Calculations on the (0001) surface of TiCo3 (P63/mmc) (18.5 Å film) with DFT-PBEsol yield a mean distance to the nearest neighbour of 2.460 Å, a distance between the film's outermost nuclei of 16.40 Å and a shortest distance between two atoms of 2.422 Å.
With DFT-r2SCAN, we obtain for a (110)-oriented FeZr₃N surface (No. 63) (12.5 Å slab) a mean distance to the nearest neighbour of 2.247 Å, a distance between the film's outermost nuclei of 11.30 Å and a shortest distance between two atoms of 2.093 Å.
Calculations on the (111) surface of L12 TiIr3 (Pm-3m) (11.1 Å film) with DFT-r2SCAN yield a mean distance to the nearest neighbour of 2.653 Å, a distance between the film's outermost nuclei of 8.765 Å and a shortest distance between two atoms of 2.633 Å.
Calculations on the (010) surface of Mg5VRh6 (Cmmm) (12.9 Å film) with DFT-r2SCAN yield a mean distance to the nearest neighbour of 2.571 Å, a distance between the film's outermost nuclei of 11.24 Å and a shortest distance between two atoms of 2.427 Å.
With r2SCAN+rVV10, we obtain for a sheet of TiSnPtSe6 (P312) (4 layers) a mean distance to the nearest neighbour of 2.537 Å, a height between the outermost atoms of 21.35 Å and a mean spacing of the layers of 6.125 Å.
With DFT-r2SCAN, we obtain for a (110)-oriented SnAuMg₂ surface (No. 123) (13.8 Å slab) a mean distance to the nearest neighbour of 2.863 Å, a distance between the film's outermost nuclei of 11.47 Å and a shortest distance between two atoms of 2.749 Å.
Calculations on a (100)-oriented RhCa₂ surface (No. 140) (10.4 Å slab) with DFT-r2SCAN yield a mean distance to the nearest neighbour of 2.765 Å, a distance between the film's outermost nuclei of 9.420 Å and a shortest distance between two atoms of 2.709 Å.
With HSE06+D3, we obtain for a nanosheet of AsS₂ (No. 5) (2-layer slab) a mean distance to the nearest neighbour of 2.173 Å, a height between the outermost atoms of 7.796 Å and a mean spacing of the layers of 5.084 Å.